Calculations on the intermediate in the aqueous cleavage of the Si-O bond of Si(CH2OH)(OH)2-OSiH3 (a cluster model of a low-k film or a silane's monolayer) by HF2⁻ (3 further explicit waters, etchant at 1 mol/L, associative path; at this point: adduct) with B3LYP-D4/C-PCM yield a length of the Si–O bond to the leaving group of 1.757 Å, a length of the new Si-F bond of 1.757 Å and a bond angle between the newly attached and departing groups of 180 deg.

With B3LYP-D4/C-PCM, we obtain for the second transition state in the aqueous cleavage of the Si-O bond of Si(OH)F2-OH by HF with H3PO4 (3 further explicit waters, etchant at 1 mol/L, its parts already together, associative path; at this point: H transfer) a length of the Si–O bond to the leaving group of 1.700 Å and a magnitude of the imaginary wavenumber of 415 cm⁻¹.